First-principles data

bare Au(111) substrate, ordered monolayer of the alkyne C20H38 (R-C≡CH → RCC* + ½ H2, R = octadecyl), surface density 5.49 molecules per nm², 2 in each cell | rev-vdW-DF2 (remark: this kind of calculation missed its lab check; without the herringbone reconstruction) | monolayer thickness (from the uncoated surface's top atom to the molecules', not counting H) 24.2 Å
near-interface N vacancy in Al₂O₃/GaN(0001), 0.9 Å into GaN from interface 2, N-polarity (0001̄) face of GaN touching Al₂O₃, 1 bonds to Al and 3 to Ga | TASK (remark: one site in one model; shallow levels aren't counted) | stable charge with the Fermi level at the VBM of GaN 3 e | stable charge with the Fermi level at the CBM of GaN 0.00 e
WBr* → W* + Br* on W(110) | rev-vdW-DF2 (remark: this method missed its lab check) | activation barrier from the adsorbed reactant 0.23 eV
4H-SiC [P6₃mc, no. 186], Au_Si center, at the h site of Si, total magnetic moment 3 μ_B for q = 0 and 2 μ_B for q = -1 | DFT-HSE06 | transition level above valence band (0/-1) 1.54 eV | transition level below conduction band (0/-1) 1.60 eV
gas-phase dissociation Zn(allyl)2 → Zn(allyl) + allyl | r²SCAN-D4//ωB97X-D3(BJ) (remark: not checked against measurements) | bond dissociation energy at 0 K 2.05 eV
reaction HiPr-amd* → iPr-amd* + H* on Si-terminated CoSi2(111), HiPr-amd: N,N'-diisopropylacetamidine, iPr-amd: N,N'-diisopropylacetamidinate | harmonic transition-state theory on r²SCAN+rVV10//rev-vdW-DF2 (remark: the same calculation in rev-vdW-DF2 missed its lab check on barriers; the barrier may be too low, as DFT didn't follow the whole path) | log10 of the forward rate constant in s⁻¹ (200 °C) 5.4 | log10 of the forward rate constant in s⁻¹ (300 °C) 6.7 | log10 of the forward rate constant in s⁻¹ (400 °C) 7.7 | log10 of the backward rate constant in s⁻¹ (300 °C, per site at unit coverages) 2.4 | log10 of the reaction probability per collision from the gas (300 °C) 0.0
Σ3 asymmetric [11̄0] tilt GB with boundary planes (111̄) and (1̄1̄5) in CsCl-type RhAl | RPBE (remark: not checked against measurements) | grain boundary energy 0.899 J/m²
InGaZnO₄ in the amorphous phase, O atom (bonded to 2 In and 1 Ga; 3.35 Å from the defect) at interstitial H (charge -1; as H on metal; nearest metals Ga at 1.6 Å, Ga at 2.6 Å, In at 2.7 Å, Zn at 2.9 Å and Ga at 3.0 Å) | HSE06 on r²SCAN geometries (remark: such values missed their lab check; a learned potential made the glass; usually not the lowest form at this charge) | quadrupole coupling C_Q of ¹⁷O 6.20 MHz
silicon-rich hydrogenated amorphous silicon nitride (SiN:H) with 13% H (modelled as Si52N56H16), reaction Si-N + HF → Si-F + H-N of one molecule with one Si-N bond, at one 1.75 Å bond picked as typical, with the attacked Si bonded to 4 N, and the leaving N to 3 Si at angles of 118° and 127° to the bond, in the product | r²SCAN+rVV10 (remark: the glass is a bond-switching model; the attacked bond doesn't fully break) | Bader charge of the attacked Si 3.12 e | Bader charge of the leaving N -2.00 e | Bader charge of the molecule's F -0.88 e | Bader charge of the transferred H 0.44 e
adsorbed H₂ on Ir(111) with preadsorbed Zn at 15.5 atoms/nm², lateral cell area: 1.03 nm² | rev-vdW-DF2 | H-H bond length within the adsorbate 0.75 Å
gas-phase dissociative ionization e⁻ + InHMeCl → InMeCl + H⁺ + 2 e⁻ | PBE0-D3(BJ)//ωB97X-D3(BJ) (remark: not checked against measurements) | thermochemical threshold energy at 0 K 16.39 eV
free-standing (111) slab of polar orthorhombic (Pca21) HfO₂ with 5 cation layers, ε_biaxial = -3%, bare slab, polar axis ∥ [001], +/− faces defined by as-cut P | r²SCAN on r²SCAN+rVV10 geometries (remark: not checked against measurements) | energy of the equally strained crystal that it was cut from relative to the bulk monoclinic (P21/c) phase without strain 161.7 meV per cation
amorphous In-Ga-Zn oxide (In:Ga:Zn = 10:1:1), O atom (neighbours In at 2.08 Å (which has 5 O), In at 2.14 Å (5 O), In at 2.20 Å (6 O); 2.54 Å from the defect) at interstitial H (charge -1; as H on metal; nearest metals In at 1.9 Å, In at 1.9 Å, In at 2.4 Å, Zn at 2.7 Å and In at 3.0 Å) | HSE06 ΔSCF on r²SCAN geometries (remark: not checked against measurements; a learned potential made the glass; usually not the lowest form at this charge; without the cell's charged background, about 0.2 eV higher per unit of positive charge) | core-level O 1s binding-energy shift (relative to its element's mean in the defect-free film) -0.72 eV
ZnSe, Co_Zn center | DD-RSH-CAM (remark: this method missed its lab check) | only stable charge 0.00 e
wurtzite BeO, Cu_Be center, chemical potentials referenced to the elemental phases | DFT-HSE06 (remark: not checked against measurements) | formation energy with Fermi level in mid gap 5.33 eV | most stable charge with Fermi level in mid gap -1 e | formation energy with Fermi level at valence band top (charge +1) 4.89 eV | formation energy with Fermi level at valence band top (charge 0) 5.94 eV | formation energy with Fermi level at valence band top (charge -1) 10.11 eV | formation energy with Fermi level at valence band top (charge -3) 28.67 eV
Al substituting for Si at the (112)[1-10] symmetric tilt grain boundary in C11b WSi2, one solute atom per 0.82 nm² | DFT-PBEsol (remark: not checked against measurements) | Rice-Wang change in the work of separation per solute atom (negative if embrittling) (solute at its most stable site on either fracture surface) 0.34 eV
an O vacancy with added H near the interface of amorphous SiO2 on amorphous InGaZnO4 (model 2), 3.4 Å into the amorphous InGaZnO4 from interface 2 | DFT-HSE06 (remark: one site in one model; includes a wider rearrangement of the stack; a lower structure may be missing; the passivant doesn't stay bonded at the defect; its depth differs with its charge; not checked against measurements) | passivation reaction energy (negative if exothermic) exchanging atoms with H2 molecules (Fermi level at mid-gap of amorphous InGaZnO4) -1.97 eV
sapphire (Al₂O₃), Cuᵢ center, charge 0, spin 1/2, about C1 symmetry, nucleus: O with 4 Al at 1.87 to 2.00 Å, 1.89 Å from the atom with the most spin | DFT-HSE06 (remark: this charge is never the stable one) | net p spin on the atom (in its PAW sphere) 0.009 electrons
gaseous Cu(NH2)2⁺, singlet, rearranged, cation of: diamidocopper | ωB97X-D3(BJ) | shortest Cu-N distance 1.966 Å
non-crystalline In–Ga–Zn oxide with [In]:[Ga]:[Zn] = 3:1:1, Zn atom (bonded to 4 O and 1 H; to 4 O without the defect; 1.88 Å from the defect) at an O vacancy holding one H (charge +1; as H on metal; the missing O was bonded to 2 In and 1 Zn; nearest metals In at 1.8 Å, Zn at 1.9 Å, In at 2.1 Å, In at 3.3 Å and Zn at 3.4 Å) | HSE06 on r²SCAN geometries (remark: such values missed their lab check; a learned potential made the glass; includes a lasting rearrangement of the glass) | quadrupole coupling C_Q of ⁶⁷Zn 27.8 MHz
gas-phase dissociative ionization e⁻ + Hf(MeCp)2Me(OMe) → Hf(MeCp)Me(OMe) + MeCp⁺ + 2 e⁻ | B2GP-PLYP-D3(BJ)//ωB97X-D3(BJ) (remark: not checked against measurements; a ground state's spin is unsure) | thermochemical threshold energy at 0 K 12.15 eV
BN [F-43m], H on N's site, charge +1, 1 unpaired electron, no free-carrier scattering, 1e20 defects/cm³ | PBEsol (partly with r²SCAN force constants) + T-matrix and Boltzmann transport (remark: the same calculation in r2SCAN missed its lab check on dopants that give free carriers; leaves out scattering by the defect's spin or reorientation; from a small supercell, whose images affect the defect strongly) | mean phonon-defect scattering rate from the mass change alone (3 THz) 0.024 ns⁻¹ | mean phonon-defect scattering rate from the mass change alone (4 THz) 0.074 ns⁻¹ | mean phonon-defect scattering rate from the mass change alone (6 THz) 0.36 ns⁻¹ | mean phonon-defect scattering rate from the mass change alone (8 THz) 1.1 ns⁻¹ | mean phonon-defect scattering rate from the mass change alone (12 THz) 4.9 ns⁻¹ | mean phonon-defect scattering rate from the mass change alone (16 THz) 18 ns⁻¹
wurtzite AlN with Sc on 41.7% of the cation sites, with the dopants filling whole columns along c, stress-free, Al28Sc20N48 cell | r²SCAN+rVV10 | lattice constant a 3.309 Å | lattice constant c 4.959 Å
free-standing (100) slab of polar orthorhombic (Pca21) Hf₀.₅Zr₀.₅O₂ with 2 cation layers, polar direction c, Hf/Zr/Hf/Zr plane sequence, each surface loses 2 O per 26 Å² cell and gains 2 F per O lost | LDA on r²SCAN+rVV10 geometries (remark: not checked against measurements) | surface energy (mean of both faces, relative to the crystal and free HF and H2O at 0 K) -1.16 J/m² | energy relative to the bulk monoclinic (P21/c) phase and free HF and H2O at 0 K -875.6 meV per cation | energy of the crystal that it was cut from relative to the bulk monoclinic (P21/c) phase 43.3 meV per cation | vacuum level at the polarization's positive face minus that at its negative face 0.06 eV